* Li2SbTe5 [P4/mmm, #123]: PBEsol density 5.82 g/cm³, states at Fermi level 0.33 per eV per atom
* LiRhTiO4 [Imma]: the Bethe-Salpeter equation (on r2SCAN's bands) binding energy of the lowest singlet exciton by the Bethe-Salpeter equation 0.387 eV, separation of the lowest singlet from the first that isn't dark 0.000 meV, height of the lowest singlet exciton above the lowest triplet 219.7 meV